corundum-type In2O3 (space group R-3c), (0001) surface, 9.8 Å film / PBE+D3 / electron affinity: 5.07 eV [expt.: In2O3 (Ia-3): electron affinity 4.5 eV]